First-principles data

TaRu$_{3}$IrCo$_{3}$ (space group P$\bar{4}$m2), neutral Co-site vacancy (VCo) (next to 4 Co, 4 Ir and 4 Ru), 32-atom cell, μ$_{i}$ = μ$_{i}$(pure element) / LDA (remark: doubtful: it includes the strain energy of another functional's geometry) / E$_{form}$: 2.52 eV
Ir3Rh (space group P63/mmc), (0001) surface, 4.4 Å film / HSEsol / DOS near E$_{F}$ (about ±0.2 eV): 0.771 states/eV per atom
B2 VRu (space group Pm-3m), Mo substituting for V, 1 in 16 / r2SCAN / lattice parameter a: 2.997 Å / doped-site bond distance d$_{avg}$, averaged over the 8 nearest neighbours: 2.750 Å / change in cell volume per atom: 1.063 %
Mo$_{2}$NbReS$_{8}$ (space group Pmm2), I substituting for S (I$_{\mathrm{S}}$) (next to 1 Mo and 2 Nb), substituted fraction x = 1/16 / r2SCAN+D3(BJ)-ATM / energy of substitution: 0.89 eV